First-principles data

At the r2SCAN+rVV10 level, the reaction O-W(NtBu)2(NMe2)* + H2 → O-WH(NtBu)2* + HNMe2 (co-reactant's ligand exchange; following O-H* + W(NtBu)2(NMe2)2 → O-W(NtBu)2(NMe2)* + HNMe2; the grafted W is bonded to one O of the surface) on α-cristobalite SiO2(101) surface with 4.9 single silanol groups/nm² (simulation box cross-sectional area: 1.63 nm2) (remark: this method missed its lab check on barriers) shows an activation barrier (from the adsorbed state) of 1.34 eV, a transition-state energy (relative to the separated reactants) of 1.26 eV and a reverse barrier (from the adsorbed products) of 1.60 eV.
At the RPBE//r2SCAN+rVV10 level, the etch step Cl2(g) → Cl (on a further H) + Cl (on the site's own Ge and its neighbour Ge), with the surface's Ge-Ge (the named bond) and Ge-Ge and Ge-H parted, which frees HCl (the first reaction of Cl2 near the Ge-Ge back bond of (*Ge)(*GeH)GeCl2; once the site has reacted with 1 HCl) on Ge(110), with one H on each top Ge atom (1.36 nm² cell) (remark: r2SCAN+rVV10 missed its lab check on barriers; a lower path may exist; another bond may react more easily) shows an activation barrier (from the adsorbed state) of 0.38 eV, a transition-state energy (relative to the separated reactants) of 0.46 eV, a reverse barrier of 1.94 eV and an overall barrier (largest rise from any state to a later one) of 0.46 eV.